First-principles data

| formula | case | theory | remark | result |
|---|---|---|---|---|
| Si$_{0.5}$Ge$_{0.5}$(100)-(2×1):Cl surface with one Cl bonded to each dimer atom | one impact of a neutral 25 eV Xe atom, impinging normally, impact parameters 0.53 Å (Cl, 2.0 Å above the top) and 1.22 Å (Ge, at the top), slab 0 K | r²SCAN molecular dynamics | not checked against measurements; the slab is thin for this impact; one trajectory, not a mean | exit energy of the reflected Xe 1.99 eV; ratio of outgoing to incoming kinetic energy for scattered xenon 7.9 %; polar exit angle θ$_f$ of scattered Xe, measured from the normal 13 deg; change in flight direction of the Xe projectile on reflection 167 deg |
| amorphous Ga-Zn oxide (Ga:Zn = 1:5) | O atom (bonded to 1 Ga and 2 Zn; 2.79 Å from the defect) at an O vacancy holding one H (charge -1; as H on metal; the missing O was bonded to 4 Zn; nearest metals Zn at 1.6 Å, Zn at 1.8 Å, Zn at 1.8 Å, Zn at 2.5 Å and Zn at 3.4 Å) | HSE06 on r²SCAN geometries | such values missed their lab check; a learned potential made the glass; metals trap two of the electrons, and in HSE06 such forms are almost never as stable as charge +1 | C_Q(¹⁷O) 4.98 MHz |
| reaction CO* → C* + O* on Mo(110) precovered with 2.3 acac per nm² | 1.75 nm² cell, acac: acetylacetonate | optB88-vdW//rev-vdW-DF2 | not checked against measurements; the layer has a lower arrangement that the search missed | energy of reaction with all species adsorbed separately -1.74 eV |
| a shorted capacitor of wurtzite Al0.67Sc0.33N (0001) on Al(111) and under Ru(0001) | 8 cation planes thick, ordered alloy with zigzag chains of the rarer cation, fcc Al and hcp Ru strained to fit the film, abrupt single-domain model, at the top electrode | TASK on r²SCAN+rVV10 geometries | the same calculation in r2SCAN+rVV10 missed its lab check; an electrode reconstructed; includes any change in the interface's bonding | electron barrier change ΔΦ$_n$ upon polarization switching (away from the electrode minus toward it) -0.51 eV |
| gas-phase protolysis TaH2Cp2(OH) + H2O → TaHCp2(OH)2 + H2 | - | transition-state theory with Eckart tunneling on PW6B95-D3(BJ)//ωB97X-D3(BJ) | the same calculation in ωB97M-V missed its lab check on rates; part of the path wasn't followed, so the barrier may be higher | log₁₀ of the second-order rate constant (cm³ molecule⁻¹ s⁻¹) in the infinite-pressure limit at 100 °C -27.5; log₁₀ of the second-order rate constant (cm³ molecule⁻¹ s⁻¹) in the infinite-pressure limit at 200 °C -24.6; log₁₀ of the second-order rate constant (cm³ molecule⁻¹ s⁻¹) in the infinite-pressure limit at 300 °C -22.6; log₁₀ of the second-order rate constant (cm³ molecule⁻¹ s⁻¹) in the infinite-pressure limit at 400 °C -21.2 |
| the aqueous cleavage of the Si-O bond of SiF3-OSn(OH)3 (a cluster model of a silicate of Sn) by acid hydrolysis with H3O⁺ | 3 further explicit waters, etchant at 1 mol/L, associative path | ωB97M-V/C-PCM//B3LYP-D4 | this method missed its lab check; the change with temperature is unreliable; a structure keeps a stray imaginary mode; the metal has fewer neighbors than in many solids, so may react far more easily than its film; the metal may hold too few waters; forms with a further bridge, which can be much lower, were left out | decadic logarithm of the Eyring–Polanyi rate per bond in s⁻¹ at 80 °C with etchant at 1 mol dm⁻³ 5.9; decadic logarithm of the Eyring–Polanyi rate per bond in s⁻¹ at 160 °C with etchant at 1 mol dm⁻³ 6.9 |
| amorphous Sc2O3 | reaction Sc-O + HF → Sc-F + H-O of one molecule with one Sc-O bond, lowest found in a search over such bonds | rev-vdW-DF2 on r²SCAN+rVV10 geometries | the same calculation in r2SCAN+rVV10 missed its lab check on reaction energies; a learned potential made the glass; the search is unsure in glasses with a metal; the attacked bond doesn't fully break | net reaction energy E$_{rxn}$ (reference: molecule in vacuum and empty glass matrix, negative values favorable) -1.67 eV |
| reaction Ni(acac)2* → Ni(CH3C(O)CHC(CH2)O)(acac)* + H* on Ni/Si-terminated NiSi(111) precovered with 2.6 H per nm² | 1.54 nm² cell, acac: acetylacetonate | rev-vdW-DF2 | this method missed its lab check on clean surfaces' barriers | activation barrier relative to the adsorbed reactant 1.27 eV |